Within r2SCAN with semicore states, a Zn atom (bonded to 4 O at 1.87 to 2.03 Å) in amorphous In-Zn-O with In:Zn = 1:3 (defect-free quenched configuration #7) (remark: such values missed their lab check; a learned potential made the glass) is found to have a C_Q (e²qQ/h) of ⁶⁷Zn of -22.7 MHz.

A Zn atom (bonded to 4 O; 3.57 Å from the defect) at an O vacancy (charge 0; the missing O was bonded to 4 Zn; nearest metals Zn at 1.7 Å, Zn at 1.8 Å, Zn at 1.9 Å, Zn at 2.1 Å and Zn at 3.2 Å) in amorphous In-Zn-O with In:Zn = 1:5 was studied in LAK on r2SCAN geometries (remark: such values missed their lab check; a learned potential made the glass; it may ionize in a larger cell), where its C_Q (e²qQ/h) of ⁶⁷Zn equals -20.7 MHz.

Within r2SCAN, a Zn atom (bonded to 4 O; 3.23 Å from the defect) at interstitial H (charge +1; as a hydroxyl; nearest metals Ga at 2.4 Å, Zn at 2.6 Å, Zn at 2.9 Å, Ga at 3.2 Å and Zn at 3.2 Å) in amorphous Ga-Zn-O with Ga:Zn = 1:1 (remark: such values missed their lab check; a learned potential made the glass; includes a lasting rearrangement of the glass) is found to have a C_Q (e²qQ/h) of ⁶⁷Zn of -26.4 MHz and an EFG asymmetry parameter η of 0.81.

Within r2SCAN with semicore states, a Zn atom (bonded to 5 O at 1.95 to 2.32 Å) in amorphous Ga-Zn oxide (Ga:Zn = 1:2) (defect-free, quenched sample 6) (remark: such values missed their lab check; a learned potential made the glass) is found to have a C_Q (e²qQ/h) of ⁶⁷Zn of -22.3 MHz.

Within r2SCAN with semicore states, a Zn atom (bonded to 4 O at 1.94 to 2.03 Å) (the higher in coupling of 2 such) in amorphous Ga-Zn-O with Ga:Zn = 1:5 (defect-free quenched configuration #7) (remark: such values missed their lab check; a learned potential made the glass) is found to have a C_Q (e²qQ/h) of ⁶⁷Zn of 23.0 MHz.

Within r2SCAN with semicore states, a Zn atom (bonded to 5 O at 1.93 to 2.24 Å) in amorphous In-Zn oxide (In:Zn = 2:1) (defect-free, quenched sample 7) (remark: such values missed their lab check; a learned potential made the glass) is found to have a C_Q (e²qQ/h) of ⁶⁷Zn of -21.1 MHz.

A Zn atom (bonded to 4 O at 1.87 to 2.01 Å) in amorphous 2:1:3 indium-gallium-zinc oxide (defect-free quenched configuration #7) was studied in r2SCAN with semicore states (remark: such values missed their lab check; a learned potential made the glass; the sign means little, as η is near 1), where its C_Q (e²qQ/h) of ⁶⁷Zn equals 16.1 MHz.

Within LAK on r2SCAN geometries, a Zn atom (bonded to 4 O; 2.03 Å from the defect) at an O vacancy (charge +2; the missing O was bonded to 1 Ga and 3 Zn; nearest metals Zn at 2.0 Å, Zn at 2.1 Å, Zn at 2.1 Å, Ga at 2.5 Å and Zn at 3.2 Å) in amorphous 1:3:6 indium-gallium-zinc oxide (remark: such values missed their lab check; a learned potential made the glass) is found to have a C_Q (e²qQ/h) of ⁶⁷Zn of 20.6 MHz.

A Zn atom (bonded to 4 O; 3.27 Å from the defect) at an O vacancy (charge +2; the missing O was bonded to 2 Ga and 1 Zn; nearest metals Zn at 1.9 Å, Ga at 1.9 Å, Ga at 3.0 Å, Zn at 3.3 Å and Ga at 3.5 Å) in amorphous Ga-Zn-O with Ga:Zn = 2:1 was studied in r2SCAN (remark: such values missed their lab check; a learned potential made the glass), where its C_Q (e²qQ/h) of ⁶⁷Zn equals 25.7 MHz and its EFG asymmetry parameter η equals 0.10.